DFT results

Crystal, Case, Theory, Remark, Principal ¹¹⁵In hyperfine coupling constant of smallest magnitude [MHz], Indium-115 hyperfine tensor eigenvalue with the second-largest absolute value [MHz], ¹¹⁵In hyperfine A-tensor eigenvalue with the largest absolute value [MHz]
bixbyite In2O3, "N_O center, charge +3, spin 1, about C1 symmetry, nucleus: In with 5 O at 2.06 to 2.37 Å and 1 N at 2.32 Å, 2.32 Å from the atom with the most spin", HSE06, the isotropic part lacks core polarization, -24.6, -40.4, -41.9